Computed values

- Zn<sub>3</sub>GeO<sub>5</sub> in C2/m, no. 12: r2SCAN meta-GGA computed E<sub>g</sub> (direct) 1.28 eV